Simulation summary

r²SCAN with semicore states predicts that an O atom (bonded to 1 In, 1 Ga and 2 Zn at 1.98 to 2.28 Å) in amorphous InGaZnO4 (defect-free, quenched sample 2) (remark: such values missed their lab check; a learned potential made the glass) has a NQCC C_Q for ¹⁷O of -2.79 MHz.